First-principles data

## CrN (No. 139), +2% strain applied along the [001] axis
DFT-PBEsol results
lattice constant a: 2.877 Å
lattice constant c: 4.141 Å
density: 6.398 g/cm³
mean distance to the nearest neighbour: 2.034 Å
shortest distance from Cr to its first shell of neighbours: 2.034 Å
longest distance from Cr to its first shell of neighbours: 2.070 Å
expt.: unstrained CrN (NaCl type, Fm-3m): density = 6.1 g/cm³ (X-ray density, X-ray powder diffraction)

## ReSTe (No. 187)
PBE+D3(BJ) results
remark: without LO-TO splitting
top optical phonon: 367 cm-1

## K$_4$NiPt (No. 166)
LDA (VWN) results
calculated band gap: 0.0 eV

## AlCuO$_6$Ti$_2$ (No. 146), -3% strain applied along the [1$\bar{1}$00] axis
DFT-PBE results
energy relative to the unstrained cell: 6.547 meV/atom
uniaxial stress, positive in tension: -6.961 GPa

## WRe3B8 (Imm2)
PET-OMAD-S (machine-learned potential) results
energy of formation: -0.4 eV/atom

## AgCd (No. 221)
DFT-PBEsol results
density: 10.16 g/cm³
mean distance to the nearest neighbour: 2.859 Å
lattice constant a: 3.302 Å
mean distance from the Cd site to its 8 nearest neighbours: 2.859 Å
expt.: a = 3.332 Å (β, CsCl type)

## BeP$_2$SSc$_2$ (No. 187)
DFT-PBEsol results
mean electron mass: 0.58 m_e

## Ca$_2$HfO$_4$ (No. 55)
DFT (r2SCAN) results
density: 5.838 g/cm³
mean distance to the nearest neighbour: 2.159 Å
lattice constant a: 5.719 Å
lattice constant b: 9.847 Å
lattice constant c: 3.260 Å
mean distance from the Hf site to its 6 nearest neighbours: 2.101 Å

## In2GaAlSb4 (Cm), +4.5% biaxial strain in the (001) plane
DFT-PBE results
longest distance from Al to its first shell of neighbours: 2.788 Å
strain normal to the (001) plane: -3.475 %

## ordered Mg$_{0.25}$Zn$_{0.75}$O (No. 156), +2% (0001) biaxial strain
DFT-PBEsol results
hole mass (harmonic mean over directions): 0.607 m_e
energy relative to the unstrained cell: 5.874 meV/atom
mean in-plane stress, positive in tension: 3.944 GPa

## GeSi$_2$ (No. 8), ε = +1.5% along [001], all other strain components zero
DFT (LDA) results
remark: doubtful
mean electron mass: 0.29 m_e

## O$_6$PbSn$_5$ (No. 99)
PBE0@PBE results
calculated smallest direct gap: 2.802 eV